Simulation summary

* Tl3PbCd2F9 (P-3m1): r2SCAN distance between the nearest cadmium and fluorine atoms 2.17 Å, distance between the nearest lead and fluorine atoms 2.41 Å, distance between the nearest thallium and fluorine atoms 2.84 Å
* sodium lanthanum sulfate (P-1): r²SCAN shifted to the HSE06 gap direct absorption edge (α = 1 μm⁻¹) 7.56 eV, calculated absorption onset energy minus bandgap 0.05 eV, direct absorption edge (α = 10 μm⁻¹) 7.86 eV, linear absorption coefficient (direct transitions, 589 nm) 0.00 per μm, ideal solar cell efficiency η (thickness L = 0.5 μm, direct absorption) 0.0 %